Computed values

Within r2SCAN meta-GGA, K2Pt(NO2)3Cl3 (space group P21/m) is found to have a number of 3p electrons per chlorine atom in filled states of 5.5, an occupied Cl 3p band center relative to the valence band maximum of -1.10 eV, a number of 2p electrons per oxygen atom in filled states of 4.4 and an occupied O 2p band center relative to the valence band maximum of -3.26 eV.
Within r2SCAN meta-GGA, YbIrSi (space group Pnma) is found to have a number of 5d electrons per ytterbium atom in filled states of 2.1, a normalized first moment of the occupied Yb 5d projected density of states about E_F of -3.65 eV, a number of 4f electrons per ytterbium atom in filled states of 13.5, a normalized first moment of the occupied Yb 4f projected density of states about E_F of -0.77 eV, a number of 5d electrons per iridium atom in filled states of 8.0 and a normalized first moment of the occupied Ir 5d projected density of states about E_F of -3.13 eV.
Ca2Mg12Au7 (space group P-6) was studied in r2SCAN meta-GGA, where its number of 5d electrons per gold atom in filled states equals 9.8 and its normalized first moment of the occupied Au 5d projected density of states about E_F equals -5.14 eV.
Within r2SCAN meta-GGA, Mg4Rh2PdAg (space group R-3m) is found to have a number of 4d electrons per rhodium atom in filled states of 9.0, a normalized first moment of the occupied Rh 4d projected density of states about E_F of -2.07 eV, a number of 4d electrons per palladium atom in filled states of 9.6, a normalized first moment of the occupied Pd 4d projected density of states about E_F of -3.39 eV, a number of 4d electrons per silver atom in filled states of 9.9 and a normalized first moment of the occupied Ag 4d projected density of states about E_F of -5.69 eV.
Within r2SCAN+rVV10, Ca7Bi3N2 (space group I4/mmm) is found to have a number of 6s electrons per bismuth atom in filled states of 1.8, a normalized first moment of the occupied Bi 6s projected density of states about E_F of -9.79 eV, a number of 6p electrons per bismuth atom in filled states of 4.8, a normalized first moment of the occupied Bi 6p projected density of states about E_F of -1.18 eV, a number of 2p electrons per nitrogen atom in filled states of 4.9 and a normalized first moment of the occupied N 2p projected density of states about E_F of -1.26 eV.
Within r2SCAN meta-GGA, Y2WO3(SeO3)3 (space group P-1) is found to have a number of 4d electrons per yttrium atom in filled states of 1.1, an occupied Y 4d band center relative to the valence band maximum of -3.41 eV, a number of 5d electrons per tungsten atom in filled states of 3.1, an occupied W 5d band center relative to the valence band maximum of -4.14 eV, a number of 4p electrons per selenium atom in filled states of 2.1 and an occupied Se 4p band center relative to the valence band maximum of -4.84 eV.
Within r2SCAN meta-GGA, CaScAl4 (space group F-43m) is found to have a number of 3d electrons per scandium atom in filled states of 1.9, a normalized first moment of the occupied Sc 3d projected density of states about E_F of -1.40 eV, a number of 3p electrons per aluminum atom in filled states of 2.5 and a normalized first moment of the occupied Al 3p projected density of states about E_F of -3.16 eV.
La2Cu2SnSi (space group P-6m2) was studied in r2SCAN meta-GGA, where its number of 5s electrons per tin atom in filled states equals 1.4, its normalized first moment of the occupied Sn 5s projected density of states about E_F equals -7.59 eV, its number of 5p electrons per tin atom in filled states equals 3.3, its normalized first moment of the occupied Sn 5p projected density of states about E_F equals -2.09 eV, its number of 3p electrons per silicon atom in filled states equals 3.3 and its normalized first moment of the occupied Si 3p projected density of states about E_F equals -2.22 eV.
La3CuGa3Ge2 (space group P-62m) was studied in r2SCAN meta-GGA, where its number of 4p electrons per germanium atom in filled states equals 2.7 and its normalized first moment of the occupied Ge 4p projected density of states about E_F equals -2.08 eV.
Hf2Ti3Ge4 (space group P21/c) was studied in r2SCAN meta-GGA, where its number of 5d electrons per hafnium atom in filled states equals 3.2, its normalized first moment of the occupied Hf 5d projected density of states about E_F equals -2.36 eV, its number of 3d electrons per titanium atom in filled states equals 3.0, its normalized first moment of the occupied Ti 3d projected density of states about E_F equals -1.62 eV, its number of 4s electrons per germanium atom in filled states equals 1.3 and its normalized first moment of the occupied Ge 4s projected density of states about E_F equals -9.24 eV.
CuAuS4 (space group P2/c) was studied in r2SCAN meta-GGA, where its number of 3d electrons per copper atom in filled states equals 9.7, its occupied Cu 3d band center relative to the valence band maximum equals -2.35 eV, its number of 5d electrons per gold atom in filled states equals 9.2, its occupied Au 5d band center relative to the valence band maximum equals -5.03 eV, its number of 3p electrons per sulfur atom in filled states equals 4.4 and its occupied S 3p band center relative to the valence band maximum equals -4.36 eV.
MoRh6Pt2 (space group C2/m) was studied in r2SCAN meta-GGA, where its number of 4d electrons per molybdenum atom in filled states equals 5.0, its normalized first moment of the occupied Mo 4d projected density of states about E_F equals -3.31 eV, its number of 4d electrons per rhodium atom in filled states equals 8.2, its normalized first moment of the occupied Rh 4d projected density of states about E_F equals -2.97 eV, its number of 5d electrons per platinum atom in filled states equals 8.8 and its normalized first moment of the occupied Pt 5d projected density of states about E_F equals -4.07 eV.
V5Mo (space group P-3m1) was studied in r2SCAN meta-GGA, where its number of 3d electrons per vanadium atom in filled states equals 3.9, its normalized first moment of the occupied V 3d projected density of states about E_F equals -1.55 eV, its number of 4d electrons per molybdenum atom in filled states equals 5.5 and its normalized first moment of the occupied Mo 4d projected density of states about E_F equals -2.26 eV.
Within r2SCAN meta-GGA, La5Ni6In11 (space group Cmmm) is found to have a number of 5s electrons per indium atom in filled states of 1.1, a normalized first moment of the occupied In 5s projected density of states about E_F of -5.89 eV, a number of 5p electrons per indium atom in filled states of 2.1 and a normalized first moment of the occupied In 5p projected density of states about E_F of -2.84 eV.
C14H13IN2PdS (space group P-1) was studied in r2SCAN+rVV10, where its number of 2p electrons per nitrogen atom in filled states equals 3.1, its occupied N 2p band center relative to the valence band maximum equals -5.23 eV, its number of 1s electrons per hydrogen atom in filled states equals 0.7, its occupied H 1s band center relative to the valence band maximum equals -5.64 eV, its number of 4d electrons per palladium atom in filled states equals 8.9 and its occupied Pd 4d band center relative to the valence band maximum equals -2.00 eV.
Within r2SCAN+rVV10, Gd2SiAt2 (space group P-3m1) is found to have a number of 5d electrons per gadolinium atom in filled states of 1.9, an occupied Gd 5d band center relative to the valence band maximum of -2.15 eV, a number of 4f electrons per gadolinium atom in filled states of 7.0, an occupied Gd 4f band center relative to the valence band maximum of -5.20 eV, a number of 3p electrons per silicon atom in filled states of 3.3 and an occupied Si 3p band center relative to the valence band maximum of -1.00 eV.
Within r2SCAN meta-GGA, Ba2Mg5In5 (space group Pmmm) is found to have a number of 5p electrons per barium atom in filled states of 6.0, a normalized first moment of the occupied Ba 5p projected density of states about E_F of -14.03 eV, a number of 5s electrons per indium atom in filled states of 1.5, a normalized first moment of the occupied In 5s projected density of states about E_F of -5.37 eV, a number of 5p electrons per indium atom in filled states of 2.8 and a normalized first moment of the occupied In 5p projected density of states about E_F of -2.37 eV.
Within r2SCAN+rVV10, LiTl2GdCl6 (space group P-1) is found to have a number of 6s electrons per thallium atom in filled states of 2.0, an occupied Tl 6s band center relative to the valence band maximum of -2.64 eV, a number of 6p electrons per thallium atom in filled states of 0.7, a number of 5d electrons per gadolinium atom in filled states of 1.7, a number of 4f electrons per gadolinium atom in filled states of 7.1 and an occupied Gd 4f band center relative to the valence band maximum of -3.14 eV.
FePd5Al2 (space group Pbam) was studied in r2SCAN meta-GGA, where its number of 3d electrons per iron atom in filled states equals 6.4, its normalized first moment of the occupied Fe 3d projected density of states about E_F equals -3.69 eV, its number of 4d electrons per palladium atom in filled states equals 9.3, its normalized first moment of the occupied Pd 4d projected density of states about E_F equals -3.42 eV, its number of 3p electrons per aluminum atom in filled states equals 2.1 and its normalized first moment of the occupied Al 3p projected density of states about E_F equals -4.10 eV.
EuAlH5 (space group P212121) was studied in r2SCAN meta-GGA, where its number of 5d electrons per europium atom in filled states equals 1.4, its occupied Eu 5d band center relative to the valence band maximum equals -5.33 eV, its number of 4f electrons per europium atom in filled states equals 6.9, its occupied Eu 4f band center relative to the valence band maximum equals -0.26 eV, its number of 3p electrons per aluminum atom in filled states equals 1.7 and its occupied Al 3p band center relative to the valence band maximum equals -5.94 eV.
Within r2SCAN+rVV10, BaHgNpBr6 (space group P312) is found to have a number of 5p electrons per barium atom in filled states of 6.0, an occupied Ba 5p band center relative to the valence band maximum of -12.87 eV, a number of 5d electrons per mercury atom in filled states of 10, an occupied Hg 5d band center relative to the valence band maximum of -4.42 eV, a number of 6d electrons per neptunium atom in filled states of 2.2 and a number of 5f electrons per neptunium atom in filled states of 3.9.
Sr2Ag2BiAs (space group P-6m2) was studied in r2SCAN+rVV10, where its number of 4s electrons per arsenic atom in filled states equals 1.8, its normalized first moment of the occupied As 4s projected density of states about E_F equals -11.25 eV, its number of 4p electrons per arsenic atom in filled states equals 4.6 and its normalized first moment of the occupied As 4p projected density of states about E_F equals -2.86 eV.
ZrP2 (space group I4/mcm) was studied in r2SCAN meta-GGA, where its number of 4d electrons per zirconium atom in filled states equals 3.0, its normalized first moment of the occupied Zr 4d projected density of states about E_F equals -2.99 eV, its number of 3p electrons per phosphorus atom in filled states equals 3.6 and its normalized first moment of the occupied P 3p projected density of states about E_F equals -3.41 eV.
Ag4Bi2O5 (space group Pnna) was studied in r2SCAN meta-GGA, where its number of 4d electrons per silver atom in filled states equals 9.7, its occupied Ag 4d band center relative to the valence band maximum equals -2.99 eV, its number of 6s electrons per bismuth atom in filled states equals 1.6, its occupied Bi 6s band center relative to the valence band maximum equals -8.84 eV, its number of 6p electrons per bismuth atom in filled states equals 1.5 and its occupied Bi 6p band center relative to the valence band maximum equals -3.77 eV.